First-principles data

## bare NiSi(010), in the setting Pnma, whose b is the shortest axis, surface Ni atom (bonded to 4 Si, and to N of the adsorbate; 0.2 Å above the adsorbate-free surface's top heavy atom; one of 2 alike) beside intact adsorbed Sn(NMe2)4, coverage 0.44 per nm²
r2SCAN ΔSCF on r2SCAN+rVV10 geometries results
remark: its lab check passed, but had no case like this; the thin slab distorts; the surface is metastable, as it has a lower form; its calibration, in a metal, may not carry over; at best metastable, as a reacted form is lower
Ni 2p3/2 binding energy (referenced to the Fermi level, calibrated to one measured line): 853.01 eV

## O vacancy with added N near the amorphous HfO<sub>2</sub>/amorphous SiO<sub>2</sub> interface, depth in a-HfO<sub>2</sub> = 2.0 Å, relative to interface 1
HISS results
remark: one site in one model; the defect moves or rebonds away from this site; a lower structure may be missing; the passivant doesn't stay bonded at the defect; an unsure charge correction; not checked against measurements
E<sub>b</sub>(N) at E<sub>F</sub> = E<sub>V</sub> of a-HfO<sub>2</sub> (vs. free N atom, E<sub>b</sub> > 0 means bound): 5.79 eV